According to DFT (LDA), a carbon substitutional on nitrogen in Al3Zr5N (space group P6_3/mcm) (1 in 4) (remark: doubtful: it includes the strain energy of another functional's geometry) has an energy of substitution of 2.88 eV.
At the DFT-r2SCAN level, the (110) facet of Mn2TaGe (space group Fm-3m) (10.4 Å film) shows a surface energy of 1.56 J/m^2.
According to DFT-HSE06, AlNi2Nb (space group P4/mmm) has a calculated energy gap of 0.00 eV. In experiments on AlNi2Nb (Heusler, Fm-3m), the band gap is 0 eV (a metal, no gap).
At the DFT-r2SCAN level, the (010) surface of Rh4NiZn (space group C2/m) (3.9 Å film) shows a mean NN distance of 2.505 angstrom, a separation of the film's two opposite outermost atomic planes of 2.458 angstrom and a minimum distance between any two atoms of 2.457 angstrom.
According to DFT-PBEsol, the (100) facet of CuIr2Nb (space group I4/mmm) (5.9 Å film) has a surface energy of 3.06 J/m^2.
At the MVS level, NbHf4TiC6 (space group P3m1) shows a density of states within about 0.4 eV of the Fermi energy of 0.176 states/eV per atom.
At the DFT-PBEsol level, IrAl3 (space group Pnma) shows a density of states within about 0.4 eV of the Fermi energy of 0.262 states/eV per atom.
At the DFT-PBEsol level, the (010) surface of Ag2AlTe3 (space group Cc) (19.9 Å film) shows a surface energy of 0.38 J/m^2.
At the DFT-HSE06 level, AlPd6Y (space group P4/mmm) shows a density of states within about 0.4 eV of the Fermi energy of 0.454 states/eV per atom.
According to PET-OMAD-S (machine-learned potential), the (0001) surface of Mg4Cu2Zn (space group R-3m) (14.1 Å film) has a surface energy of 0.82 J/m^2.
At the DFT (LDA) level, Ta substituting for W in Na2WO4 (space group I41/amd) (1 in 4) shows a net spin magnetisation per cell of 1 μB and a largest local magnetic moment (spin contribution) of 0.224 μB.
According to HSE06+D3(BJ), Sr4SeSI4 (space group C2/m) has a calculated energy gap of 3.79 eV.